Simulation summary

| formula | space group | system | functional | remark | result | measured |
|---|---|---|---|---|---|---|
| Mg3CdZn2O6 | Cm | +3% uniaxial strain along [010] | PBEsol | - | largest Zn–ligand distance in the first coordination shell 2.014 Å; strain averaged over the two transverse directions -1.145 % | - |
| RuNi | Pm-3m | - | PET-OMat-S (machine-learned potential) | - | formation energy 0.27 eV/atom | - |
| RbAgAu6S4 | Cm | uniaxially strained by +1% along [010] | PBE | - | me* 0.37 m_0 | - |
| α-Li2O | - | +3.6% equibiaxial strain in (110) | HSE06+D3(BJ) | doubtful: it includes the strain energy of another functional's geometry | strain energy Es 30.42 meV per atom | - |
| ordered MoS0.5Se1.5 | P3m1 | [1-100]–[11-20] shear strain: +3% | PBE+D3(BJ) | - | mean nearest-neighbor separation 2.474 Å; d_min(S–first shell) 2.401 Å; largest S–ligand distance in the first coordination shell 2.423 Å | - |
| CuSn4 | Ccce | -1% equibiaxial strain in (001) | CHGNet 0.3.0 (machine-learned potential) | - | mean atomic volume 24.6 A^3/atom | - |
| CdSiMoO6 | P312 | - | PBEsol | - | B0 141 GPa | - |
| Hf2Zr3CN4 | R-3m | -0.5% equibiaxial strain in (0001) | r²SCAN | - | mean atomic volume 12.0 A^3/atom | - |
| SnSi3C2Ge2 | Cmm2 | at 2.5 GPa | SCAN | - | density of electronic states g(E) within roughly 0.2 eV on either side of the Fermi level 0.191 states/eV per atom | - |
| WIrCoNi | Pmmm | - | PBE | - | formation energy -0.09 eV/atom | - |
| TaSe2 | - | sheet | SevenNet-0 (machine-learned potential) | - | formation energy -0.83 eV/atom | - |
| ordered HgSe0.75S0.25 | P-43m | - | PBE+D3(BJ) | - | mean atomic volume 28.8 A^3/atom | - |
| Pt2Pd2GeSi3 | Pm | - | PET-OMAD-S (machine-learned potential) | - | mean atomic volume 15.0 A^3/atom | - |
| PtO | P42/mmc | - | r²SCAN | without LO-TO splitting | highest optical phonon frequency at Γ 641 cm-1 | highest zone-centre phonon 657 cm⁻¹ (B1g, highest of Raman-active modes only, Raman scattering) |
| Ga2AlAs3 | Cc | - | GFN1-xTB (tight binding) | - | B0 59 GPa | - |
| Rb5SeCl3 | P-62m | - | LDA | - | calculated bandgap 0.58 eV | - |